Calculated properties

A neutral Se-site vacancy (v_Se) in VSe5 (space group Cmcm) (site 8f at 0 0.43 0.65, Se-rich) was studied in r²SCAN+rVV10, where its unrelaxed formation energy equals 1.60 eV and its change of net moment equals 0.9 μB.